r²SCAN predicts that (0001) cleavage through a layer of interstitial N in Ru (P6$_3$/mmc) (3.95 N atoms/nm² (1 per 4 primitive surface cells), charge-neutral supercell, cleaved between atomic layers 2.13 Å apart) has a traction at a rigid opening displacement of 0.25 Å of 30.5 GPa, a traction at a rigid opening displacement of 0.45 Å of 36.6 GPa, a traction at a rigid opening displacement of 0.49 Å of 36.7 GPa, a traction at a rigid opening displacement of 0.65 Å of 35.1 GPa, a traction at a rigid opening displacement of 0.9 Å of 29.0 GPa and a traction at a rigid opening displacement of 1.4 Å of 15.2 GPa.
PBEsol gives cleavage through a sheet of Li on Co sites in the (0001) plane of Co (P63/mmc) (4.78 Li per nm² or 1 per 4 primitive cells of the plane, neutral cell, cut between atomic planes 1.98 Å apart) a traction at a rigid opening displacement of 0.25 Å of 25.0 GPa, a traction at a rigid opening displacement of 0.45 Å of 31.9 GPa, a traction at a rigid opening displacement of 0.55 Å of 32.6 GPa, a traction at a rigid opening displacement of 0.65 Å of 32.0 GPa, a traction at a rigid opening displacement of 0.9 Å of 28.0 GPa and a traction at a rigid opening displacement of 1.4 Å of 17.1 GPa.
r²SCAN predicts that cleavage along a (111) plane doped with Rh at Al sites in Al (Fm$\bar{3}$m) (3.63 Rh atoms/nm² (1 per 4 primitive surface cells), charge-neutral supercell, cleaved between atomic layers 2.30 Å apart) has a traction at a rigid opening displacement of 2.2 Å of 2.63 GPa.